HSE gives Si on Al's site next to a vacancy of Al in α-Al2O3 [R-3c] (charge 0, spin 1, about C1 symmetry, nucleus: O with 3 Al at 1.77 to 1.85 Å, 3.11 Å from the atom with the most spin) a ¹⁷O A-tensor eigenvalue of smallest magnitude of -0.89 MHz, a ¹⁷O HFC principal value A$_{ii}$ (second largest in magnitude) of -1.41 MHz, a ¹⁷O HFC principal value A$_{ii}$ (greatest in magnitude) of -14.9 MHz and an A$_{iso}$^core(¹⁷O) of 3.80 MHz.

HSE gives aluminum substituting for titanium (Al$_\text{Ti}$) in anatase O$_{2}$Ti (charge +1, spin 1, about Cs symmetry, nucleus: O with 3 Ti at 1.92 to 2.00 Å, 2.78 Å from the atom with the most spin, mean of 2 alike) (remark: a lower, rearranged state exists) a ¹⁷O A-tensor eigenvalue of smallest magnitude of -0.62 MHz, a ¹⁷O HFC principal value A$_{ii}$ (second largest in magnitude) of -0.70 MHz, a ¹⁷O HFC principal value A$_{ii}$ (greatest in magnitude) of -8.91 MHz and an A$_{iso}$^core(¹⁷O) of 2.24 MHz.

HSE gives Co on Hf's site in monoclinic HfO2 [P21/c] (charge -1, spin 2, about C1 symmetry, nucleus: O with 3 Hf at 2.10 to 2.19 Å and 1 Co at 2.31 Å, 2.31 Å from the atom with the most spin) a ¹⁷O A-tensor eigenvalue of smallest magnitude of -5.12 MHz, a ¹⁷O HFC principal value A$_{ii}$ (second largest in magnitude) of -5.33 MHz, a ¹⁷O HFC principal value A$_{ii}$ (greatest in magnitude) of -12.6 MHz and an A$_{iso}$^core(¹⁷O) of 1.52 MHz.

HSE gives a gallium-site vacancy (V$_\text{Ga}$) in monoclinic GaInO$_{4}$Zn [P2/m] (Ga and Zn ordered in rows, charge 0, spin 1/2, about C1 symmetry, nucleus: O with 1 O at 1.32 Å and 2 Zn at 2.11 to 2.15 Å, 1.32 Å from the atom with the most spin) (remark: the state is in doubt) a ¹⁷O A-tensor eigenvalue of smallest magnitude of 24.7 MHz, a ¹⁷O HFC principal value A$_{ii}$ (second largest in magnitude) of 28.6 MHz, a ¹⁷O HFC principal value A$_{ii}$ (greatest in magnitude) of -190 MHz and an A$_{iso}$^core(¹⁷O) of 59.3 MHz.

HSE gives Fe on Zr's site in monoclinic ZrO2 [P21/c] (charge +2, spin 3, about C1 symmetry, nucleus: O with 1 Fe at 2.21 Å and 2 Zr at 2.25 to 2.30 Å, 2.21 Å from the atom with the most spin) a ¹⁷O A-tensor eigenvalue of smallest magnitude of 1.19 MHz, a ¹⁷O HFC principal value A$_{ii}$ (second largest in magnitude) of 6.55 MHz, a ¹⁷O HFC principal value A$_{ii}$ (greatest in magnitude) of -56.5 MHz and an A$_{iso}$^core(¹⁷O) of 20.5 MHz.

HSE gives a pair made of phosphorus substituting for silicon and arsenic substituting for silicon (P$_\text{Si}$–As$_\text{Si}$) in α-quartz O$_{2}$Si (charge +1, spin 1/2, about C1 symmetry, nucleus: O with 1 Si at 1.65 Å and 1 As at 1.78 Å, 1.78 Å from the atom with the most spin) (remark: this charge is never the stable one) a ¹⁷O A-tensor eigenvalue of smallest magnitude of -17.1 MHz, a ¹⁷O HFC principal value A$_{ii}$ (second largest in magnitude) of -17.7 MHz, a ¹⁷O HFC principal value A$_{ii}$ (greatest in magnitude) of -146 MHz and an A$_{iso}$^core(¹⁷O) of 35.2 MHz.

HSE gives copper substituting for hafnium (Cu$_\text{Hf}$) in monoclinic ordered Hf$_{0.5}$Zr$_{0.5}$O$_{2}$ [Pc] (polar orthorhombic phase, Hf and Zr in alternate (001) planes, charge +1, spin 2, about C1 symmetry, nucleus: O with 2 Zr at 2.11 to 2.23 Å, 1 Hf at 2.21 Å and 1 Cu at 2.22 Å, 2.22 Å from the atom with the most spin) (remark: this charge is never the stable one; a lower, rearranged state exists) a ¹⁷O A-tensor eigenvalue of smallest magnitude of -2.48 MHz, a ¹⁷O HFC principal value A$_{ii}$ (second largest in magnitude) of -2.86 MHz, a ¹⁷O HFC principal value A$_{ii}$ (greatest in magnitude) of -13.6 MHz and an A$_{iso}$^core(¹⁷O) of 3.15 MHz.

HSE predicts that a pair made of interstitial hydrogen and copper substituting for zinc (H$_\text{i}$–Cu$_\text{Zn}$) in wurtzite OZn (charge +1, spin 1/2, about Cs symmetry, nucleus: O with 4 Zn at 1.97 to 1.98 Å, 5.14 Å from the atom with the most spin) has a ¹⁷O A-tensor eigenvalue of smallest magnitude of -0.71 MHz, a ¹⁷O HFC principal value A$_{ii}$ (second largest in magnitude) of -0.72 MHz, a ¹⁷O HFC principal value A$_{ii}$ (greatest in magnitude) of -3.11 MHz and an A$_{iso}$^core(¹⁷O) of 0.60 MHz.